First-principles data

1. bare a-InGaZnO<sub>4</sub> surface, surface Zn atom (bonded to 3 O, and to O of the adsorbate; 1.6 Å below the adsorbate-free surface's top heavy atom) beside intact adsorbed iPrOH, at a coverage of 0.86/nm²: HSE06 ΔSCF on r²SCAN+rVV10 geometries (remark: its lab check passed, but had no case like this; one small patch, and a learned potential made the glass; its calibration, in a metal, may not carry over) BE(Zn 2p3/2) relative to E<sub>vac</sub> of the surface prior to adsorption (single-line experimental calibration) 1027.60 eV
2. Co–La pair (neutral atoms, isolated), lowest-energy state found, μ > 0 for La(δ+) polarity: scalar-relativistic r²SCAN electric dipole moment μ(r = 0.3 Å) -0.49 D, electric dipole moment μ(r = 0.35 Å) -0.06 D, electric dipole moment μ(r = 0.4 Å) -0.20 D, electric dipole moment μ(r = 0.45 Å) 0.02 D, electric dipole moment μ(r = 0.5 Å) 0.11 D, electric dipole moment μ(r = 0.6 Å) -0.61 D